{"compound": "LaLuAsBi", "space_group": "R3m, no. 160", "method": "AM05", "remark": "doubtful: it includes the strain energy of another functional's geometry", "formation energy from the elements [eV/atom]": -1.14}
{"compound": "C10H4Cl5NO2S", "space_group": "P-1, no. 2", "system": "-3% uniaxial strain along [001], other dimensions held", "method": "r2SCAN+D3(BJ)", "softest optical mode frequency at q = 0 (negative if unstable) [cm^-1]": 34.90}
{"compound": "TaIrCo4", "space_group": "F-43m, no. 216", "system": "+1.5% biaxial strain in the (001) plane", "method": "DFT (LDA)", "remark": "doubtful", "cell volume per atom [Å^3/atom]": 11.7}
{"compound": "Fe7Sn", "space_group": "I4/mmm", "method": "DFT (r2SCAN)", "length of lattice vector a [Å]": 4.140, "cell parameter along the c axis [Å]": 11.89, "theoretical density [g cm⁻³]": 8.307, "average nearest-neighbor distance [Å]": 2.511}
{"compound": "Sc5SiSeS3", "space_group": "Cm, no. 8", "system": "-3.6% biaxial strain in the (010) plane", "method": "DFT (r2SCAN)", "cell volume per atom [Å^3/atom]": 17.7}
{"compound": "TiPt2S2Se4", "space_group": "P3m1, no. 156", "system": "at 1 GPa", "method": "rVV10", "cell volume per atom [Å^3/atom]": 20.8}
{"compound": "C2H6Hg", "space_group": "P21/c, no. 14", "system": "+2.25% shear strain between [001] and [010]", "method": "DD-r2SCANH", "computed minimum direct energy gap [eV]": 6.904}
{"compound": "Pu2SOBr2", "space_group": "P-4m2, no. 115", "method": "SevenNet-l3i5 (machine-learned potential)", "remark": "without LO-TO splitting", "top zone-centre optical mode [cm^-1]": 257}
{"compound": "CoAg7", "space_group": "Fm-3m, no. 225", "method": "DFT (PBEsol)", "remark": "not the ground state", "formation energy from the elements [eV/atom]": 0.20}
{"compound": "C2H8CoN2O4Te2", "space_group": "P21/c, no. 14", "system": "at 8 GPa", "method": "rVV10", "remark": "doubtful", "hole eff. mass (directional harmonic avg.) [mₑ]": 0.638}
{"compound": "LiRuSi2O6", "space_group": "R3, no. 146", "method": "hybrid DFT (HSE06)", "largest local magnetic moment (spin contribution) [Bohr magnetons]": 0.697}
{"compound": "Ca4H6BrCl", "space_group": "C2/m, no. 12", "system": "-3% uniaxial strain along [010]", "method": "hybrid DFT (HSE06)", "length of lattice vector a [Å]": 15.10, "cell length b [Å]": 3.763, "cell parameter along the c axis [Å]": 6.829, "theoretical density [g cm⁻³]": 2.690, "average nearest-neighbor distance [Å]": 2.391, "smallest first-neighbour distance of chlorine [Å]": 3.010}